Relaxed structures from a DFT study of Sc on Ga's site next to interstitial N in GaN (P63mc)

They can include metastable forms, forms that only their symmetry keeps from distorting, and reference structures, such as a clean host or a free molecule. Many lattices were held, and may come from another functional. Learned potentials proposed many of the starting structures, and made any amorphous part.

A supercell with the defect (77 Ga, 79 N and 1 Sc atoms, charge +1), relaxed in HSE06:
157
Lattice="11.1438 -2.7574 5.1846 -1.592 -8.2721 10.3692 6.3679 -5.5148 -10.3692" pbc="T T T"
N 7.981 -6.444 -8.416
Ga 6.361 -7.331 -7.775
N 9.538 -7.357 -5.829
N 12.693 -7.36 -5.83
N 6.362 -7.336 -5.827
N 4.75 -4.604 -5.792
Ga 6.383 -9.179 -5.203
Ga 4.766 -6.454 -5.162
Ga 7.957 -6.452 -5.165
Ga 11.123 -6.437 -5.185
N 6.401 -9.165 -3.258
N 6.364 -3.675 -3.256
N 9.55 -9.19 -3.231
N 12.717 -9.197 -3.233
N 15.889 -9.199 -3.233
N 4.772 -6.436 -3.222
N 7.95 -6.423 -3.226
N 11.089 -6.426 -3.235
N 14.193 -6.435 -3.227
N 3.181 -3.68 -3.22
Ga 4.786 -10.012 -2.659
Ga 7.965 -10.112 -2.595
Ga 11.132 -10.119 -2.593
Ga 14.294 -10.139 -2.596
Ga 9.525 -7.355 -2.586
Ga 12.639 -7.363 -2.586
Ga 6.37 -7.338 -2.585
Ga 4.777 -4.595 -2.595
Ga 7.958 -4.586 -2.599
Ga 15.636 -7.449 -2.492
N 6.52 -12.954 -0.715
N 4.78 -9.883 -0.726
N 7.965 -4.581 -0.651
N 7.96 -10.116 -0.635
N 11.143 -10.111 -0.64
N 14.32 -10.103 -0.646
N 9.549 -7.353 -0.635
N 12.72 -7.353 -0.633
N 3.158 -7.306 -0.635
N 6.39 -7.312 -0.636
N 4.786 -4.596 -0.645
N 11.144 -4.6 -0.646
N 3.208 -1.865 -0.638
Sc 4.777 -11.88 -0.383
Ga 8.005 -11.966 0
Ga 11.167 -11.946 -0.001
Ga 14.322 -11.941 -0.017
Ga 9.555 -9.191 0
Ga 12.727 -9.189 0.003
Ga 6.394 -9.143 -0.021
Ga 4.778 -6.427 -0.01
Ga 7.975 -6.409 -0.005
Ga 11.134 -6.432 0.008
Ga 14.296 -6.427 0.028
Ga 3.193 -3.69 -0.007
Ga 6.373 -3.675 -0.004
Ga 1.624 -0.941 -0.014
N 4.153 -11.918 1.653
N 5.395 -11.92 1.654
N 14.318 -11.921 1.928
N 3.154 -9.162 1.947
N 6.399 -9.167 1.948
N 7.976 -6.424 1.949
N 3.189 -3.692 1.946
N 6.372 -3.682 1.95
N 9.554 -3.697 1.928
N 9.558 -14.711 1.95
N 8.091 -11.951 1.96
N 11.194 -11.939 1.953
N 9.56 -9.184 1.954
N 12.731 -9.177 1.954
N 1.566 -6.414 1.955
N 4.777 -6.44 1.951
N 11.143 -6.428 1.959
Ga 9.644 -12.877 2.6
Ga 12.761 -12.869 2.592
Ga 7.994 -10.119 2.598
Ga 11.152 -10.105 2.593
Ga 14.314 -10.091 2.597
Ga 9.56 -7.35 2.596
Ga 3.152 -7.296 2.589
Ga 6.398 -7.303 2.594
Ga 12.728 -7.346 2.6
Ga 1.583 -4.576 2.586
Ga 4.781 -4.597 2.59
Ga 7.962 -4.594 2.593
Ga 11.144 -4.593 2.592
Ga 3.208 -1.871 2.589
Ga 6.364 -1.846 2.59
Ga 6.647 -12.965 2.693
Ga 4.775 -9.767 2.684
N 14.178 -15.709 4.469
N 1.592 -10.116 4.542
N 4.773 -10.11 4.538
N 7.963 -10.111 4.549
N 11.139 -10.109 4.548
N 3.184 -7.358 4.536
N 6.362 -7.367 4.543
N 9.551 -7.353 4.549
N 1.596 -4.59 4.533
N 4.768 -4.604 4.54
N 7.935 -4.627 4.545
N 6.392 -12.872 4.578
N 9.564 -12.869 4.556
N 12.744 -12.871 4.553
N 12.725 -7.336 4.551
N 11.14 -4.582 4.552
Ga 12.692 -14.723 5.183
Ga 4.773 -11.962 5.167
Ga 7.99 -11.935 5.215
Ga 11.152 -11.943 5.191
Ga 14.31 -11.896 5.163
Ga 3.157 -9.184 5.201
Ga 6.39 -9.192 5.205
Ga 9.557 -9.186 5.19
Ga 12.714 -9.166 5.184
Ga 1.598 -6.423 5.172
Ga 4.775 -6.435 5.182
Ga 7.956 -6.448 5.187
Ga 11.136 -6.42 5.187
Ga 3.185 -3.68 5.185
Ga 6.356 -3.681 5.179
Ga 9.516 -3.696 5.169
N 11.136 -11.935 7.145
N 3.183 -9.194 7.138
N 6.367 -9.198 7.143
N 9.549 -9.182 7.144
N 1.621 -6.425 7.114
N 4.78 -6.438 7.129
N 7.957 -6.449 7.139
N 11.135 -6.411 7.144
N 7.962 -11.933 7.153
Ga 0.071 -7.393 7.729
Ga 9.545 -12.868 7.776
Ga 12.705 -12.876 7.779
Ga 1.596 -10.119 7.784
Ga 4.773 -10.117 7.774
Ga 7.966 -10.099 7.796
Ga 11.128 -10.101 7.79
Ga 3.199 -7.353 7.779
Ga 6.363 -7.358 7.773
Ga 9.554 -7.35 7.787
N 4.781 -10.116 9.72
N 3.23 -7.357 9.725
N 6.379 -7.353 9.717
N 9.559 -7.351 9.749
N 7.973 -10.098 9.753
N 11.139 -10.104 9.751
Ga 7.965 -11.95 10.352
Ga 11.138 -11.956 10.356
Ga 3.195 -9.193 10.362
Ga 6.361 -9.185 10.354
Ga 9.556 -9.182 10.409
N 11.15 -11.975 12.299
N 6.348 -9.181 12.3
N 9.558 -9.179 12.422
Ga 7.898 -10.147 12.912
